## LiYbAg2Sb2 (P-3m1, trigonal)
PET-OMat-S (machine-learned potential) results
bulk modulus B: 62 GPa

## AlN
PBEsol results
bulk modulus B: 202 GPa
experiment: bulk modulus = 220 GPa (wurtzite)

## NiAl2 (Fm-3m, cubic)
PBEsol results
bulk modulus B: 120 GPa

## Hf2IrPdSi2 (Pmc21), 1 + 1 superlattice
PET-OMAD-S (machine-learned potential) results
bulk modulus B: 185 GPa

## PtPdNiGa (Pmmm, orthorhombic)
PET-OMat-S (machine-learned potential) results
bulk modulus B: 180 GPa

## Hf2RuRh (P4/mmm, tetragonal), (1,1) superlattice
PBEsol results
bulk modulus B: 205 GPa

## WFe3 (Cmcm)
EAM (force field) results
bulk modulus B: 226 GPa

## Li2MnBr2Cl2 (Cmmm, orthorhombic), (1,1) superlattice
r²SCAN results
bulk modulus B: 24 GPa